Simulation summary

BaHMgP [P3m1] | HSE06 | hole mass (harmonic mean over directions): 0.589 m_e
AgIr2Mo4Pt [Pmm2] | rSCAN (remark: doubtful: it includes the strain energy of another functional's geometry) | energy of formation: -0.12 eV per atom
CoFeGeRu [P3m1], 3:3 superlattice | r2SCAN | calculated band gap: 0.00 eV
Sr2CaMgPb2 [P21/c], 2 + 2 superlattice | HSE06 (remark: doubtful: the k-mesh, or the interpolation on it, may be too coarse) | calculated band gap: 0.37 eV
HfZrCu2SnSiP2 [P-4m2], 2 + 2 superlattice | PET-MAD-S 1.6 (machine-learned potential) | elastic constant C44: 69.81 GPa | Poisson's ratio (Hill average): 0.259 | longitudinal speed of sound in a polycrystal: 5.393 km/s | transverse speed of sound in a polycrystal: 3.077 km/s | elastic Debye temperature: 402.4 K
LaBrClI [Pm], 1 + 1 superlattice | MACE-MPA-0 (machine-learned potential) | bulk modulus: 23 GPa
Ni4TaZn [F-43m] | PBEsol | volume: 11.9 Å³ per atom
MoPt2-type Pt2V | r2SCAN | density of states within about 0.4 eV of the Fermi level: 0.672 states/eV per atom | shear modulus (Hill average): 122.4 GPa | Young's modulus (Hill average): 319.0 GPa | Poisson's ratio (Hill average): 0.303 | longitudinal speed of sound in a polycrystal: 5.053 km/s | transverse speed of sound in a polycrystal: 2.687 km/s
Cd3CoMg2 [R-3m] | MACE-MPA-0 (machine-learned potential) | elastic constant C44: 32.52 GPa | highest zone-centre vibration of the computed cell: 241.2 cm⁻¹ | Poisson's ratio (Hill average): 0.315 | longitudinal speed of sound in a polycrystal: 4.032 km/s | transverse speed of sound in a polycrystal: 2.097 km/s | elastic Debye temperature: 257.6 K
CsO2Tm [R-3m] | HISS | net moment: 0.50 μB per atom
PdPtY6Zn4 [Pmmm], 1:1 superlattice | PET-OMat-S (machine-learned potential) | bulk modulus: 69 GPa
AuCu2PdSn2 [I4mm], 1:1 superlattice | HSE03+SOC | calculated band gap: 0.00 eV